{"formula": "monoclinic Ac2PbCaO6", "sg": "P2_1/c, no. 14", "xc": "r2SCAN meta-GGA", "DOS effective mass m_d* of the conduction band [mₑ]": 0.57, "electron effective density of states (Nc) at 300 K [cm^-3]": 1.1e+19, "gap to the next-higher conduction band [eV]": 0.28, "hole effective mass [mₑ]": 1.6, "hole DOS mass m_dh [mₑ]": 1.5, "effective density of states in the valence band at 300 K [cm^-3]": 4.4e+19}